Computed values

Rb$_{2}$PdAsP in P2$_{1}$/m
functional: optB88-vdW
remark: doubtful: it includes the strain energy of another functional's geometry
energy of mixing from Rb2PdP2 and Rb2PdAs2 in the Cmcm structure: 6.958 meV/atom